formula	system	theory	remark	E_vac − E_F [eV]
Cr3S4	ultrathin sheet, in the unit cell of Cr3Se4	DFT (LDA)	-	5.50
Zr2P2ClBr	ultrathin sheet, ε_biax = -2% in plane	AM05	doubtful	3.77
YZrCl2	sheet	DFT (LDA)	doubtful	5.12
vanadium(III) oxybromide (VOBr)	ultrathin sheet, ε_biax = +1.5% in plane	BLYP	-	4.96
TaRe2S5Se	sheet, -1.2% uniaxial strain in its plane, at right angles to a shortest lattice vector	DFT-r2SCAN	doubtful	4.65
SnGeBi4Se8	sheet, +2.4% biaxial strain in its plane	DFT-PBEsol	doubtful: the k-mesh, or the interpolation on it, may be too coarse	5.66
SnSSe	ultrathin sheet	DFT (LDA)	doubtful	5.96
TiZrSb2Br2	ultrathin sheet, in the unit cell of ZrTiAs2Br2	DFT-PBE	-	4.68
GeSSe	ultrathin sheet	optB88-vdW	doubtful	6.11
MoTaSe3Te	ultrathin sheet	DFT-r2SCAN	doubtful	5.55
VWS4	ultrathin sheet	DFT-PBE	-	5.86
manganese(III) chloride (MnCl3)	ultrathin sheet, in the unit cell of TiCl3	DFT (LDA)	doubtful	6.55
NbSeTe	ultrathin sheet	WC	-	5.10
BiCd2I	ultrathin sheet	PBE+D3(BJ)	doubtful	3.90
MoHfS4	ultrathin sheet	DFT-PBEsol	-	6.18
iron(II) bromide (FeBr2)	ultrathin sheet	optB88-vdW	-	5.60
TiTa3Se8	ultrathin sheet	DFT-r2SCAN	-	5.00
VHf2Se6	ultrathin sheet, ε_biax = -2.4% in plane	WC	-	5.28
ReSSe	ultrathin sheet	DFT-r2SCAN	doubtful	4.23
TiSSe	ultrathin sheet, ε_biax = +3% in plane	DFT (LDA)	-	5.60
MoHfW2S4Se4	ultrathin sheet	DFT-PBE	doubtful	5.62
Cr3Se4	ultrathin sheet	DFT-HSE06	doubtful: this k-mesh is coarse for a metal	5.49
NbLuS6	ultrathin sheet, +3% in-plane uniaxial strain perpendicular to the shortest lattice vector	WC	-	5.86
W4Te3S5	ultrathin sheet, ε_biax = +0.75% in plane	SCAN	doubtful	5.25
WNbS4	ultrathin sheet, in the unit cell of NbWSe4	PBE+SOC	-	5.99
SnZrSe4	ultrathin sheet, +2.4% in-plane uniaxial strain perpendicular to the shortest lattice vector	RPBE	-	5.86
TiSnSSe3	sheet, +3% uniaxial strain along a shortest lattice vector, other dimensions held	WC+SOC	-	5.95
GeSc2S2Te2	ultrathin sheet	DFT (LDA)	doubtful	5.62
titanium tribromide (TiBr3)	ultrathin sheet, uniaxially strained by -1.5% along a shortest lattice vector	DFT-PBE	-	4.83
NbSnSe2Te2	sheet, +4.8% biaxial strain in its plane	MS2	doubtful	5.20
VSnS4	sheet, on the lattice of NbSnS4	DFT-r2SCAN	-	6.58
vanadium diselenide (VSe2)	ultrathin sheet, uniaxially strained by -3% along a shortest lattice vector	DFT-PBEsol	-	5.03